DFT results

| compound | symmetry | system | experimental value | theory | result |
|---|---|---|---|---|---|
| Na1 O3 Rb1 Si1 | P21 | - | - | r2SCAN+rVV10 | magnetic moment per atom 0.0 μ_B/atom |
| AgTiO2F | Ima2 | - | - | HSE06 | computed min. direct gap 3.18 eV |
| Ag2GaTe2I | I-4m2 | element: Ag | - | r2SCAN | frequency of the softest of the zone-centre optic and cell-doubling modes calculated with r2SCAN 16 cm-1 |
| H3 Ni1 Yb1 | Pm-3m | wavelength: 633, thickness: 10 | - | r2SCAN | a* (CIE 1976 L*a*b*) -6; b* color value (+ yellow, − blue) -8; chroma C* 10; solar absorptance of a flat surface 47 %; visible light transmittance of a film 10 nm thick 52 %; width of the energy window where the principal components of Re ε differ in sign 0.00 eV |
| O6 Rb1 Te2 Y1 | Pnma | - | - | r2SCAN | static dielectric constant κ 9 |
| H2 S6 Ta3 | Cmcm | - | - | optB86b-vdW | magnetic moment per atom 0.0 μ_B/atom |
| As3 Cl1 Ga4 S1 | Pmn21 | temperature: 300, bands: hse06, carriers: electrons, doping: 19 | - | derived from HSE06 and from r2SCAN's bands fitted to HSE06's (with spin-orbit coupling) | computed E_g (with SOC) 1.48 eV |
| Mo1 Rb2 Se4 | Pnma | - | - | DD-r2SCANH with spin-orbit coupling | excess of the smallest direct bandgap over the fundamental bandgap at the DD-r2SCANH level 0.00 eV |
| LiSrSb | Pnma | - | - | optB86b-vdW | D_calc 4.46 g/cm³; energy relative to competing phases -86 meV atom⁻¹ |
| orthorhombic BaCl2 | Pnma | - | static permittivity 9.81 (298 K) | r2SCAN+rVV10 | static dielectric constant κ 9 |
| AuCd-type NbPt | - | - | NbPt (phase not stated): band gap 0 eV (a metal, no gap) | r2SCAN | computed energy gap 0.0 eV |
| Be1 Ca1 I4 | Pmn21 | - | - | r2SCAN+rVV10 | computed energy gap 3.6 eV |